RPBE at r2SCAN's lattice gives the V(Si)-H(i) associate in α-quartz silica (P3_221, #154) (charge +1, C1 symmetry, local vibrational mode: the highest of 3 found about its light atoms, mainly a stretch of O-H) (remark: further local modes may be missing; may depend on the cell's size and k-points) a harm. freq. of 3732 cm^-1. PBEsol at r2SCAN's lattice gives the N(i)-O(i) associate in c-silicon (charge +1, Cs symmetry, local vibrational mode: the 3rd highest of 6) an ω_harm (64-site cell, 1 k-point) of 701 cm^-1.